Simulation summary

According to PBEsol, a (100) slab of Ta$_{2}$Ga$_{3}$ (approximately 10 Å thick, {310} in cubic notation) has an E$_{vac}$ − E$_{F}$ of 4.3 eV.